With PBEsol on rescaled r2SCAN geometries, we obtain for a F_i center in Re [P63/mmc] (under 1 bar of F2, if no compound forms) (remark: not checked against measurements) a log10 of the fluorine solubility (atoms per host atom) at 100 °C of -35.1, a log10 of the fluorine solubility (atoms per host atom) at 400 °C of -21.5 and a log10 of the fluorine solubility (atoms per host atom) at 800 °C of -15.1.